Within r2SCAN with spin-orbit coupling, tetragonal As₄HgMgSn₂ (#82) is found to have a r2SCAN spin splitting at the valence band maximum of 0.000 meV, a linear spin-splitting coefficient at the valence band maximum (r2SCAN) of 0.06 eV Å, a Rashba character of the spin texture around the valence band maximum in r²SCAN of 0.00 %, a r2SCAN share of the spin texture along one axis near the VBM of 50 % and a r2SCAN overall share of valence-band-edge spins along a single axis of 50 %.
Within r2SCAN with spin-orbit coupling, tetragonal BeCdP₄Sn₂ (#82) is found to have a r2SCAN spin splitting at the valence band maximum of 0.000 meV, a linear spin-splitting coefficient at the valence band maximum (r2SCAN) of 0.00 eV Å, a Rashba character of the spin texture around the valence band maximum in r²SCAN of 0.00 %, a r²SCAN spin-splitting energy ΔE at the CBM of 0.000 meV and a CBM k-linear spin-splitting strength (r2SCAN+SOC) of 0.06 eV Å.
monoclinic Hg₃S₂Te (#5) was studied in r2SCAN with spin-orbit coupling, where its r2SCAN spin splitting at the valence band maximum equals 139 meV, its linear spin-splitting coefficient at the valence band maximum (r2SCAN) equals 1.13 eV Å, its Rashba character of the spin texture around the valence band maximum in r²SCAN equals 33 %, its r2SCAN share of the spin texture along one axis near the VBM equals 99 % and its r2SCAN overall share of valence-band-edge spins along a single axis equals 96 %.
Within r2SCAN with spin-orbit coupling, tetragonal As₂Cd (#98) is found to have a r2SCAN spin splitting at the valence band maximum of 5 meV, a linear spin-splitting coefficient at the valence band maximum (r2SCAN) of 0.35 eV Å, a Rashba character of the spin texture around the valence band maximum in r²SCAN of 0.00 %, a r2SCAN share of the spin texture along one axis near the VBM of 95 % and a r2SCAN overall share of valence-band-edge spins along a single axis of 95 %.